Calculated properties

RPBE//rev-vdW-DF2 gives the reaction RuCl2(CO)* → RuCl2* + CO* on Al-terminated RuAl(100) (remark: the saddle has no imaginary mode on a rigid slab) an activation energy from the adsorbed reactant of 1.95 eV.
rev-vdW-DF2 gives BCl2(a) → BCl(a) + Cl(a) on the W(110) facet (remark: this method missed its lab check) an activation energy from the adsorbed reactant of 0.06 eV.